Simulation summary

When Ge substituting for Si in CoAl6Si2 in P31m (1 in 12) is calculated with PET-OMat-S (machine-learned potential), the substitution energy is 0.0 eV.

When the ordered Ta0.125Nb0.875(1 0 0) surface in I4/mmm (11.6 Å film) is calculated with r2SCAN, the surface energy is 2.3 J/m².

When P substituting for S (site 7 of 9) in Hf3Zr2S9Se in P3m1 (1 in 27) is calculated with r²SCAN+D3(BJ), the net spin moment of the cell is 1 μB and the largest spin moment on one atom is 0.383 μB.

We ran r2SCAN on a neutral C vacancy (next to 3 Hf and 3 Nb) in Hf2NbC3 in P-3m1 (24-atom cell) and found that its density of states within about 0.4 eV of the Fermi level is 0.244 states/eV per atom.

We ran PET-OMat-S (machine-learned potential) on ZrTi2In5 in I4/mmm and found that its shear modulus (Hill average) is 42.81 GPa, its Young's modulus (Hill average) is 109.1 GPa, its elastic constant C11 is 132.2 GPa, its elastic constant C12 is 44.50 GPa, its elastic constant C13 is 63.40 GPa and its elastic constant C33 is 116.6 GPa.

When the ordered In0.4Al0.6P0.2As0.8(0 1 0) surface in Cm (4.1 Å film) is calculated with r2SCAN, the surface energy is 0.6 J/m².

When NbZrTi2As2 in Cmcm is calculated with PET-MAD-S 1.6 (machine-learned potential), the volume is 17 Å³ per atom.

When the SrCa2In2Ge(0 1 0) surface in Cmcm (11.7 Å film) is calculated with HISS (remark: doubtful: it includes the strain energy of another functional's geometry), the surface energy is 0.4 J/m².